Calculated properties

a bilayer of α-In2Se3-type In2Te3 (fourfold side up) on α-In2Se3-type In2Te3 (fourfold side down) with its upper layer shifted 1/6 of the cell's long diagonal from AbBcA AbCcA stacking, sites lettered from the bottom, anions in capitals, AbBcA BcAaB is at 1/3 by r2SCAN+rVV10 (remark: not checked against measurements; a layer's own planes slip at some shifts, so it may keep its form only by symmetry) => relative stacking energy, referenced to AbBcA BcAaB 61.42 meV per unit cell, spacing of the atomic planes bounding the van der Waals gap 3.345 Å